Computed values

Formula & Symmetry & System & Method & Remark & V/N [A^3/atom] \\
\hline
BaPt$_4$Au & P$\bar{6}$m2 & - & r2SCAN meta-GGA & - & 19.8 \\
SnSi$_3$ & P$\bar{4}$m2 & under 2 GPa pressure & DFT (PBEsol) & - & 22.7 \\
Rb$_2$PoCl$_6$ & I4/m & - & DFT (PBEsol) & - & 31.0 \\
VMnIn$_2$ & F$\bar{4}$3m & - & DFT-LDA & doubtful & 16.1 \\